Calculated properties

compound, system, method, remark, energy difference ΔE relative to the perovskite structure [meV per formula unit]
4H hexagonal CdSnO3, stress-free, DFT (LDA), not checked against measurements; the 4H hexagonal cell's phonons weren't tested, 347.5
ilmenite modification of AgNbO3, stress-free, HSE06 on r²SCAN+rVV10 geometries, not checked against measurements; the ilmenite-type cell's phonons weren't tested, -116.6
ilmenite modification of BiScO3, stress-free, r²SCAN+rVV10, not checked against measurements; the ilmenite-type cell's phonons weren't tested, 310.4
4H hexagonal BaCeO3, stress-free, HSE06 on r²SCAN+rVV10 geometries, not checked against measurements; the 4H hexagonal cell's phonons weren't tested, 541.3